## LaY2LuO6 (Cm)
DFT (PBE) results
ΔE_mix vs. Cm La3LuO6 and Cm Y3LuO6: 11.26 meV per atom